Computed values

| Formula | Space group | System | Method | Remark | Result |
|---|---|---|---|---|---|
| monoclinic HfO₂ | - | Mg-C pair (MgHf–CO), charge 0, spin 1, on the O site with 3 Hf at a mean 2.08 Å, about C1 symmetry, nucleus: Mg with 6 O at 1.99 to 2.31 Å and 1 C at 2.36 Å, part of the defect, 2.36 Å from the atom with the most spin | r2SCAN on HSE06 geometries | the ground state is unsure | atomic spin population (Voronoi partitioning) 0.024 electrons |
| zircon (ZrSiO₄) | - | vacancy-F pair (VO–FO), charge 0, spin 1/2, about Cs symmetry, nucleus: Zr with 7 O at 2.08 to 2.29 Å and 1 F at 2.09 Å, 4.37 Å from the atom with the most spin | HSE06 | this charge is never the stable one | atomic spin population (Voronoi partitioning) 0.006 electrons; PAW-sphere s spin population of the atom 0.002 electrons; p-orbital spin population in the atom's PAW sphere 0.001 electrons; d-orbital spin population in the atom's PAW sphere 0.005 electrons |
| beta-Ga2O3 | C2/m | F on O's site next to Fe on Ga's site, charge 0, spin 2, on the O site with 3 Ga at a mean 1.91 Å and the Ga site with 6 O at a mean 2.00 Å, about C1 symmetry, nucleus: F with 2 Ga at 1.90 to 2.13 Å and 1 Fe at 2.26 Å, part of the defect, 2.26 Å from the atom with the most spin | HSE06 | - | atomic spin population (Voronoi partitioning) 0.028 electrons; PAW-sphere s spin population of the atom 0.002 electrons; p-orbital spin population in the atom's PAW sphere 0.014 electrons |
| low quartz (SiO₂) | - | Hf-Hf pair (HfSi–HfSi), charge +1, spin 1/2, about C1 symmetry, nucleus: Hf with 4 O at 1.90 to 2.08 Å, part of the defect, 2.08 Å from the atom with the most spin | PBEsol on HSE06 geometries | - | atomic spin population (Voronoi partitioning) -0.004 electrons |
| zinc-blende GaP | F-43m | Cu on Ga's site, charge 0, spin 1, about C3v symmetry, nucleus: P with 1 Cu at 2.31 Å and 3 Ga at 2.34 to 2.37 Å, 2.31 Å from the atom with the most spin, mean of 3 alike | DD-PBE0 on HSE06 geometries | sensitive to the k-mesh | atomic spin population (Voronoi partitioning) 0.226 electrons |
| ordered Hf₀.₅Zr₀.₅O₂ | #7 | Au-on-Hf substitution (AuHf), polar orthorhombic phase, Hf and Zr in alternate (001) planes, charge -2, spin 1/2, about C1 symmetry, nucleus: Hf with 7 O at 2.05 to 2.26 Å, 3.68 Å from the atom with the most spin | HSE06 | - | atomic spin population (Voronoi partitioning) 0.003 electrons; d-orbital spin population in the atom's PAW sphere 0.002 electrons |
| rutile SnO₂ | - | Cr-on-Sn substitution (CrSn), charge +2, spin 1, about C2v symmetry, nucleus: Cr with 6 O at 1.67 to 2.26 Å, part of the defect and with the most spin | PBEsol on HSE06 geometries | - | atomic spin population (Voronoi partitioning) 1.015 electrons |
| ZB GaAs | - | Fe interstitial (Feᵢ), charge +2, spin 2, about C3v symmetry, nucleus: As with 4 Ga at 2.51 to 2.52 Å and 1 Fe at 2.61 Å, 2.61 Å from the atom with the most spin | PBEsol on HSE06 geometries | - | atomic spin population (Voronoi partitioning) 0.084 electrons |
| baddeleyite (ZrO₂) | - | vanadium-on-Zr substitution, charge 0, spin 1/2, about C1 symmetry, nucleus: Zr with 7 O at 2.04 to 2.29 Å, 3.15 Å from the atom with the most spin | r2SCAN on HSE06 geometries | - | atomic spin population (Voronoi partitioning) 0.003 electrons |
| Si2N2O | Cmc21 | B on Si's site next to P on Si's site, charge -1, spin 1/2, about C1 symmetry, nucleus: Si with 1 O at 1.63 Å and 3 N at 1.71 to 1.74 Å, 3.16 Å from the atom with the most spin | HSE06 | this charge is never the stable one | atomic spin population (Voronoi partitioning) 0.021 electrons; PAW-sphere s spin population of the atom 0.006 electrons; p-orbital spin population in the atom's PAW sphere 0.009 electrons; d-orbital spin population in the atom's PAW sphere 0.002 electrons |
| diamond-cubic Ge | - | substitutional Hg impurity (HgGe), at the measured lattice, charge -1, spin 1/2, about Cs symmetry, nucleus: Hg with 4 Ge at 2.50 to 2.59 Å, part of the defect, 2.59 Å from the atom with the most spin | DD-PBE0 on HSE06 geometries | probably depends on the cell's size; sensitive to the k-mesh | atomic spin population (Voronoi partitioning) 0.083 electrons |
| zinc-blende InP | F-43m | In on P's site, charge +3, spin 1/2, about Cs symmetry, nucleus: In with 3 In at 2.87 to 3.06 Å and 2 P at 3.00 to 3.30 Å, part of the defect and with the most spin | PBEsol on HSE06 geometries | this charge is never the stable one | atomic spin population (Voronoi partitioning) 0.240 electrons |
| MgO | Fm-3m | Ga on Mg's site next to Sc on Mg's site, charge -1, spin 1/2, about C2v symmetry, nucleus: O with 5 Mg at 2.03 to 2.13 Å and 1 Sc at 2.20 Å, 2.2 Å from the atom with the most spin, mean of 2 alike | r2SCAN on HSE06 geometries | - | atomic spin population (Voronoi partitioning) 0.041 electrons |
| wurtzite GaN | - | Re-on-Ga substitution (ReGa), charge +1, spin 1/2, about Cs symmetry, nucleus: Re with 4 N at 1.93 to 2.04 Å, part of the defect and with the most spin | HSE06 | - | atomic spin population (Voronoi partitioning) 0.738 electrons; PAW-sphere s spin population of the atom 0.009 electrons; p-orbital spin population in the atom's PAW sphere 0.001 electrons; d-orbital spin population in the atom's PAW sphere 0.747 electrons |
| 4H-SiC | #186 | vacancy-Sc pair (VC–ScSi), 4H polytype, charge 0, spin 1/2, on the hexagonal site of C and the quasi-cubic site of Si, about Cs symmetry, nucleus: C with 4 Si at 1.87 to 1.90 Å, 4.9 Å from the atom with the most spin, mean of 2 alike | r2SCAN on HSE06 geometries | - | atomic spin population (Voronoi partitioning) 0.032 electrons |
| h-BN | P63/mmc | Be on B's site next to Si on B's site, at the measured lattice, charge -1, spin 1/2, about C1 symmetry, nucleus: Si with 3 N at 1.66 to 1.70 Å, part of the defect and with the most spin | r2SCAN on HSE06 geometries | this charge is never the stable one | atomic spin population (Voronoi partitioning) 0.564 electrons |
| antiferrodistortive SrTiO₃ | - | Ni-on-Ti substitution (NiTi), charge -2, spin 1, about C4h symmetry, nucleus: Ni with 6 O at 2.04 Å, part of the defect and with the most spin | PBEsol on HSE06 geometries | some of the distortion may be the host's own | atomic spin population (Voronoi partitioning) 1.552 electrons |
| zincite (ZnO) | - | Si-Ag pair (SiZn–AgZn), charge +2, spin 1/2, about C1 symmetry, nucleus: Ag with 3 O at 2.06 to 2.13 Å, part of the defect and with the most spin | PBEsol on HSE06 geometries | - | atomic spin population (Voronoi partitioning) 0.309 electrons |
| cubic Y₂O₃ | - | N-Ge pair (NO–GeY), charge +3, spin 1/2, on the Y site with 6 O at a mean 2.28 Å, about C1 symmetry, nucleus: Y with 6 O at 2.20 to 2.42 Å, 3.27 Å from the atom with the most spin | r2SCAN on HSE06 geometries | - | atomic spin population (Voronoi partitioning) 0.005 electrons |
| A-type La₂O₃ | - | Mn-on-La substitution (MnLa), charge +2, spin 1, about C3v symmetry, nucleus: Mn with 4 O at 1.68 to 1.73 Å, part of the defect and with the most spin | DD-PBE0 on HSE06 geometries | - | atomic spin population (Voronoi partitioning) 1.813 electrons |
| β-Si₃N₄ | - | vacancy-Hf pair (VN–HfSi), charge 0, spin 1/2, on the N site with 3 Si at a mean 1.73 Å, about Cs symmetry, nucleus: Hf with 4 N at 2.01 to 2.74 Å, part of the defect and with the most spin | r2SCAN on HSE06 geometries | - | atomic spin population (Voronoi partitioning) 0.266 electrons |
| anatase TiO2 | I41/amd | Ni on Ti's site, charge -1, spin 1/2, about D2d symmetry, nucleus: Ti with 6 O at 1.85 to 1.99 Å, 3.75 Å from the atom with the most spin, mean of 4 alike | DD-PBE0 on HSE06 geometries | - | atomic spin population (Voronoi partitioning) 0.013 electrons |
| diamond cubic Si | #227 | Pt-Bi pair (PtSi–BiSi), charge 0, spin 1/2, about Cs symmetry, nucleus: Si with 3 Si at 2.32 to 2.35 Å and 1 Pt at 2.33 Å, 2.33 Å from the atom with the most spin | DD-PBE0 on HSE06 geometries | the ground state is unsure | atomic spin population (Voronoi partitioning) 0.061 electrons |
| hafnon (HfSiO₄) | - | Y-P pair (YHf–PSi), charge +1, spin 1/2, about Cs symmetry, nucleus: Y with 8 O at 2.19 to 2.48 Å, part of the defect, 2.48 Å from the atom with the most spin | DD-PBE0 on HSE06 geometries | - | atomic spin population (Voronoi partitioning) -0.005 electrons |